Simulation summary

Crystal & Case & Method & Remark & Result \\
\hline
a-Si$_{3}$N$_{4}$ with 4.3 NH$_{2}$/nm² and 4.3 NH/nm² & surface Si atom (bonded to 4 N, and to O of the adsorbate; 1.7 Å below the adsorbate-free surface's top heavy atom) beside intact adsorbed O3, coverage 0.86 per nm² & r2SCAN+rVV10 & one small patch, and a learned potential made the glass; the surface is metastable, as it has a lower form; at best metastable, as a reacted form is lower & length of the shortest silicon–nitrogen bond 1.74 Å; length of the longest silicon–nitrogen bond 1.94 Å; d(Si–O_ads) 1.79 Å \\
clean Ru(0001) & C atom (bonded to H and 2 C; one of 2 alike) of intact adsorbed Mo(C6H6)2, coverage 0.99 per nm² & RPBE ΔSCF on r2SCAN+rVV10 geometries & not checked against measurements; partly dissociated, with a bond stretched by over 18%; at best metastable, as a reacted form is lower & core-level C 1s binding-energy shift (relative to C bonded to H, 2 C and Mo in gaseous Mo(C6H6)2, after adding the adsorbate-free surface's work function) -0.73 eV \\
HCOOH* → COOH* + H* on Mo(110) precovered with 5.3 Br/nm² & 1.12 nm² cell & harmonic transition-state theory on r2SCAN+rVV10//rev-vdW-DF2 & the same calculation in rev-vdW-DF2 missed its lab check on clean surfaces' barriers; the barrier may be too high, as the path starts above the reactants' lowest state; the layer rearranges into a higher form than its reference, and a lower one may exist; any barrier to entering the layer is left out & log10(reaction probability per collision from the gas) at 300 °C, site blocking by the layer ignored 0.0 \\
low-density amorphous InGaZnO$_{4}$ (5.53 g/cm³) with one O atom replaced by F & at an O site originally bonded to Zn at 1.96 Å, In at 2.05 Å, In at 2.07 Å, Fermi level at the conduction band minimum, against ½F2 and ½O2 & DD-PBE0 & a learned potential made the glass; not checked against measurements; one site in one model & formation energy in charge state +1 -0.55 eV \\
NO adsorbed on F-terminated Si(100)-(2×1) with one F per dimer atom & coverage 0.85 per nm², intact & HSE06-D3//r2SCAN+rVV10 & not checked against measurements; at best metastable, as a reacted form is lower in r2SCAN+rVV10 & electronic adsorption energy ΔE$_{ads}$, exothermic negative -0.18 eV \\
amorphous multicomponent oxide with In, Ga and Zn cations in a mole ratio of 4:1:1 & In atom (neighbours O at 2.15, 2.15, 2.20 and 2.48 Å; nearest metal Zn at 2.93 Å; 3.68 Å from the defect) with the most spin in its sphere at an O vacancy holding one H (charge 0; as H on metal; the missing O was bonded to 3 In and 1 Zn; nearest metals Zn at 1.6 Å, In at 2.1 Å, In at 2.2 Å, In at 3.6 Å and In at 3.6 Å) & r2SCAN & not checked against measurements; a learned potential made the glass; this method's Ga and In couplings were 30 to 70% too small in two measured radicals; the isotropic part lacks core polarization; this form is never the stable one in HSE06 & isotropic hyperfine constant A$_{iso}$ of ¹¹⁵In 4590 MHz; smallest-magnitude principal value of the ¹¹⁵In hyperfine tensor 4501 MHz; ¹¹⁵In HFCC (intermediate-magnitude principal component) 4502 MHz; largest-magnitude eigenvalue of the In-115 hyperfine matrix 4768 MHz \\
HCHO on the Al/Ni-terminated (110) surface of NiAl & - & rev-vdW-DF2 & - & d(C_ads–Ni_surf), shortest 1.95 Å; d(O_ads–Al_surf), shortest 1.93 Å; C–H bond distance in the adsorbate 1.10 Å; C–O bond distance in the adsorbate 1.46 Å \\
an extra Zn atom in hydrogenated amorphous silicon carbide (SiC:H) with 42% H & charge 0, mean over cells' lowest sites & r2SCAN & this method missed its lab check; the glass is a bond-switching model & shortest interatomic distance from Zn 1.65 Å \\
adsorbed Cl atom on the Si-terminated Mo$_{3}$Si(110) surface precovered with 3.0 C$_{6}$H$_{6}$/nm² & 2.03 nm² cell & optB88-vdW//rev-vdW-DF2 & the same calculation in rev-vdW-DF2 missed its lab check on clean surfaces & adsorbate binding energy (negative = attractive) -3.51 eV \\
amorphous In-Ga-Zn oxide (In:Ga:Zn = 1:4:1) & Ga atom (bonded to 6 O; 3.71 Å from the defect) at an O vacancy holding one H (charge +1; as H on metal; the missing O was bonded to 3 Ga; nearest metals Ga at 1.8 Å, Ga at 2.0 Å, Ga at 2.2 Å, Ga at 3.1 Å and Zn at 3.1 Å) & HSE06 on r2SCAN geometries & such values missed their lab check; a learned potential made the glass & C_Q(⁷¹Ga) 4.6 MHz \\
gaseous VO2(OH) & name: hydroxodioxovanadium & B2GP-PLYP-D3(BJ)//ωB97X-D3(BJ) & not checked against measurements; the double hybrid and the other functionals disagree & anion vertical detachment energy 1.89 eV \\
gaseous SOF3 & name: trifluorooxosulfur & PBE0-D3(BJ)//ωB97X-D3(BJ) & not checked against measurements & first vertical ionization energy 11.72 eV; adiabatic ionization energy 8.79 eV; vertical electron affinity EA_v 2.53 eV; anion vertical detachment energy 5.14 eV \\
the gas-phase reaction CuCp(NMe3) → CuCp + NMe3 & - & a collision-limit estimate on ωB97M(2)//PBE0-D3(BJ) & not checked against measurements & log10 of an upper bound on the high-pressure rate constant in s⁻¹ at 200 °C -2.0; log10 of an upper bound on the high-pressure rate constant in s⁻¹ at 300 °C 1.4; log10 of an upper bound on the high-pressure rate constant in s⁻¹ at 400 °C 3.8 \\
aqueous [TiF5(H2O)]⁻ & octahedral, singlet & ωB97M-V/SMD//B3LYP-D4 with 12 explicit outer waters & - & summed IAO partial charge of the outer waters -0.03 e \\
I transfer from adsorbed SiCl$_{2}$I to the Si/Ti-terminated C54-TiSi$_{2}$(131) surface (unit cell with a < b < c) to give SiCl$_{2}$* and I* & - & harmonic transition-state theory on RPBE//rev-vdW-DF2 & - & log10 of the rate constant of the forward reaction in s⁻¹ at 200 °C 7.6; log10 of the rate constant of the forward reaction in s⁻¹ at 300 °C 8.4; log10 of the rate constant of the forward reaction in s⁻¹ at 400 °C 9.1; log₁₀(k_−1/s⁻¹), reverse step, per site with θ = 1 for each reacting adsorbate, T = 300 °C 0.3 \\
Si-N bond breaking by H2O (NH$_{3}$-assisted, aqueous, Si3N4 cluster model Si(OH)$_{3}$-NH$_{2}$) & 3 further explicit waters, etchant at 1 mol/L, associative path & DLPNO-CCSD(T)/CBS//B3LYP-D4 plus ωB97M-V/SMD solvation & this method missed its lab check & ΔG$_{RC}$ relative to isolated reactants (T = 25 °C) 33.5 kJ/mol; first transition-state free energy with respect to infinitely separated reactants (silicon–oxygen bond formation and hydrogen transfer, 25 °C) 49.8 kJ/mol; Gibbs energy change from the separated reactants to the first intermediate (adduct) at 25 °C 23.6 kJ/mol; Gibbs free energy of the second intermediate (adduct) relative to the separated reactants at 25 °C 0.2 kJ/mol; G(TS3, Si-N breaking) − ΣG(isolated reactants) at 25 °C 13.0 kJ/mol; relative Gibbs energy of the post-reaction complex (25 °C, separated reactants as zero) -33.4 kJ/mol \\